First-principles data

HSE06+D3(BJ) run on Bi4SrO6Br2 (I4/mmm) finished: ΔH_f = -1.5 eV per atom
LAK run on Ru3CrLa2P4 (P-4m2) (remark: doubtful) finished: atomic volume = 18 Å³/atom
HSE06 hybrid DFT run on PtSnTiS6 (P3m1), (0001) in-plane biaxial strain of +0.8% finished: calculated energy gap = 1.0 eV
r2SCAN+rVV10 run on GaPd3 (P63/mmc), in the unit cell of Pd3Al finished: near-Fermi-level density of states (DOS, window half-width ≈ 0.2 eV) = 0.784 states/eV per atom